First-principles data

| Crystal | System | Method | Remark | Isotropic ²⁷Al hyperfine coupling a [MHz] | Axial ²⁷Al hyperfine coupling b (A∥ = a + 2b) [MHz] |
|---|---|---|---|---|---|
| w-aluminum nitride | (B_Al + O_N) complex, charge 0, spin 1/2, about Cs symmetry, nucleus: Al with 4 N at 1.88 to 1.94 Å, 3.25 Å from the atom with the most spin | PBEsol on HSE06 geometries | the isotropic part lacks core polarization | 85.1 | 3.09 |